Compound & Case & Theory & Remark & Result \\
\hline
amorphous InGaZnO$_{4}$ cooled from the melt at 270 K/ps & Ga atom (bonded to 4 O; 2.84 Å from the defect) at interstitial H (charge +1; as a hydroxyl; nearest metals In at 2.4 Å, In at 2.6 Å, Zn at 2.8 Å, Zn at 2.8 Å and Ga at 2.8 Å) & HSE06 on r2SCAN geometries & such values missed their lab check; a learned potential made the glass & quadrupole coupling C_Q of ⁷¹Ga 15.9 MHz \\
amorphous indium gallium oxide with an atomic In:Ga ratio of 1:2 & Ga atom (bonded to 5 O; 3.75 Å from the defect) at an O vacancy (charge +2; the missing O was bonded to 2 In and 1 Ga; nearest metals Ga at 2.1 Å, In at 2.4 Å, In at 2.7 Å, Ga at 3.0 Å and Ga at 3.4 Å) & r2SCAN & such values missed their lab check; a learned potential made the glass & quadrupole coupling C_Q of ⁷¹Ga 23.1 MHz; field-gradient asymmetry η 0.36 \\
In-Ga-Zn oxide (amorphous, 3:1:1 metal atomic ratio) & Ga atom (bonded to 4 O at 1.78 to 1.96 Å), defect-free, quenched sample 3 & r2SCAN with semicore states & such values missed their lab check; a learned potential made the glass & quadrupole coupling C_Q of ⁷¹Ga 26.3 MHz \\
amorphous In-Ga-Zn oxide (In:Ga:Zn = 2:2:1) & Ga atom (bonded to 6 O; to 5 O without the defect; 2.44 Å from the defect) at interstitial H (charge +1; as a hydroxyl; nearest metals Ga at 2.3 Å, Ga at 2.4 Å, Ga at 2.6 Å, Zn at 2.7 Å and In at 2.7 Å) & HSE06 on r2SCAN geometries & such values missed their lab check; a learned potential made the glass & quadrupole coupling C_Q of ⁷¹Ga -9.1 MHz \\
amorphous gallium zinc oxide with an atomic Ga:Zn ratio of 5:1 & Ga atom (bonded to 5 O; 3.31 Å from the defect) at an O vacancy holding one H (charge -1; as H on metal; the missing O was bonded to 2 Ga and 2 Zn; nearest metals Ga at 1.4 Å, Ga at 1.7 Å, Ga at 2.1 Å, Ga at 3.0 Å and Ga at 3.6 Å) & HSE06 on r2SCAN geometries & such values missed their lab check; a learned potential made the glass; metals trap two of the electrons, and in HSE06 such forms are almost never as stable as charge +1 & quadrupole coupling C_Q of ⁷¹Ga -32.2 MHz \\
amorphous Ga2O3 & Ga atom (bonded to 4 O; 2.76 Å from the defect) at interstitial H (charge -1; as a hydroxyl; nearest metals Ga at 2.4 Å, Ga at 2.4 Å, Ga at 2.8 Å, Ga at 3.2 Å and Ga at 3.4 Å) & r2SCAN & such values missed their lab check; a learned potential made the glass; metals trap two of the electrons, and in HSE06 such forms are almost never as stable as charge +1; includes a lasting rearrangement of the glass & quadrupole coupling C_Q of ⁷¹Ga -7.1 MHz; field-gradient asymmetry η 0.89 \\
In-Ga-Zn oxide (amorphous, 3:1:2 metal atomic ratio) & Ga atom (bonded to 4 O at 1.83 to 1.89 Å), defect-free, quenched sample 1 & HSE06 on r2SCAN geometries & such values missed their lab check; a learned potential made the glass & quadrupole coupling C_Q of ⁷¹Ga -16.0 MHz \\
amorphous indium gallium oxide with an atomic In:Ga ratio of 1:5 & Ga atom (bonded to 5 O at 1.92 to 2.03 Å), defect-free, quenched sample 1 & LAK on r2SCAN geometries & such values missed their lab check; a learned potential made the glass & quadrupole coupling C_Q of ⁷¹Ga 19.8 MHz \\
In-Ga-Zn oxide (amorphous, 1:3:2 metal atomic ratio) & Ga atom (bonded to 4 O; 2.54 Å from the defect) at interstitial H (charge -1; as a hydroxyl; nearest metals Zn at 2.2 Å, Ga at 2.5 Å, Ga at 2.7 Å, In at 2.8 Å and Ga at 3.0 Å) & HSE06 on r2SCAN geometries & such values missed their lab check; a learned potential made the glass; it may ionize in a larger cell; metals trap two of the electrons, and in HSE06 such forms are almost never as stable as charge +1; includes a lasting rearrangement of the glass & quadrupole coupling C_Q of ⁷¹Ga -17.8 MHz \\
In-Ga-Zn oxide (amorphous, 2:1:2 metal atomic ratio) & Ga atom (bonded to 5 O; 3.44 Å from the defect) at interstitial H (charge -1; as H on metal; nearest metals Zn at 1.6 Å, Zn at 1.7 Å, Ga at 2.8 Å, Zn at 3.3 Å and Ga at 3.3 Å) & LAK on r2SCAN geometries & such values missed their lab check; a learned potential made the glass; usually not the lowest form at this charge & quadrupole coupling C_Q of ⁷¹Ga -15.7 MHz \\
amorphous gallium zinc oxide with an atomic Ga:Zn ratio of 1:1 & Ga atom (bonded to 4 O; 2.14 Å from the defect) at an O vacancy (charge 0; the missing O was bonded to 2 Ga and 1 Zn; nearest metals Ga at 1.4 Å, Zn at 1.8 Å, Ga at 2.1 Å, Ga at 3.3 Å and Zn at 3.3 Å) & HSE06 on r2SCAN geometries & such values missed their lab check; a learned potential made the glass & quadrupole coupling C_Q of ⁷¹Ga 22.6 MHz \\
amorphous indium gallium oxide with an atomic In:Ga ratio of 1:1 & Ga atom (bonded to 4 O at 1.81 to 1.88 Å), defect-free, quenched sample 4 & r2SCAN with semicore states & such values missed their lab check; a learned potential made the glass & quadrupole coupling C_Q of ⁷¹Ga 25.2 MHz \\
In-Ga-Zn oxide (amorphous, 1:3:6 metal atomic ratio) & Ga atom (bonded to 4 O at 1.81 to 1.92 Å) (the higher in coupling of 2 such), defect-free, quenched sample 4 & r2SCAN & such values missed their lab check; a learned potential made the glass; the sign means little, as η is near 1 & quadrupole coupling C_Q of ⁷¹Ga 18.7 MHz; field-gradient asymmetry η 0.92 \\
In-Ga-Zn oxide (amorphous, 1:1:2 metal atomic ratio) & Ga atom (bonded to 4 O; 3.76 Å from the defect) at an O vacancy holding one H (charge +1; as H on metal; the missing O was bonded to 1 In, 1 Ga and 2 Zn; nearest metals Zn at 1.9 Å, Zn at 1.9 Å, In at 2.3 Å, Ga at 2.9 Å and Ga at 3.6 Å) & r2SCAN & such values missed their lab check; a learned potential made the glass & quadrupole coupling C_Q of ⁷¹Ga -11.9 MHz; field-gradient asymmetry η 0.61 \\
In-Ga-Zn oxide (amorphous, 1:2:1 metal atomic ratio) & Ga atom (bonded to 4 O; 3.87 Å from the defect) at an O vacancy (charge 0; the missing O was bonded to 1 In and 2 Ga; nearest metals Ga at 1.4 Å, In at 1.7 Å, Ga at 2.9 Å, Zn at 3.3 Å and Ga at 3.4 Å) & HSE06 on r2SCAN geometries & such values missed their lab check; a learned potential made the glass & quadrupole coupling C_Q of ⁷¹Ga -37.1 MHz \\
amorphous In-Ga-Zn oxide (In:Ga:Zn = 2:1:1) & Ga atom (bonded to 4 O; 3.94 Å from the defect) at an O vacancy holding one H (charge -1; as H on metal; the missing O was bonded to 3 In and 1 Ga; nearest metals In at 1.8 Å, In at 2.4 Å, Ga at 2.6 Å, In at 3.5 Å and In at 3.6 Å) & r2SCAN & such values missed their lab check; a learned potential made the glass; it may ionize in a larger cell; metals trap two of the electrons, and in HSE06 such forms are almost never as stable as charge +1; includes a lasting rearrangement of the glass & quadrupole coupling C_Q of ⁷¹Ga -7.2 MHz; field-gradient asymmetry η 0.74 \\
amorphous indium gallium oxide with an atomic In:Ga ratio of 2:1 & Ga atom (bonded to 4 O at 1.81 to 1.88 Å) (the higher in coupling of 2 such), defect-free, quenched sample 1 & r2SCAN with semicore states & such values missed their lab check; a learned potential made the glass & quadrupole coupling C_Q of ⁷¹Ga 28.3 MHz \\